With r²SCAN+rVV10, we obtain for an AlCdAgTe3(010) slab [No. 8] an electron affinity (semilocal DFT) of 4.10 eV and a semilocal ionization energy of 5.02 eV.
Calculations on an AlAg2Ca6(031) slab [No. 71] with r2SCAN (remark: perhaps lowered by a distortion) yield a surface energy γ of 0.7 J/m2.